1. CuFeOF₃ (space group C2/m, No. 12): r²SCAN+U calculated band-gap energy 1.1 eV
2. CsAuSe₂ (space group P4/mbm, No. 127): HSE06 hybrid DFT calculated band-gap energy 1.8 eV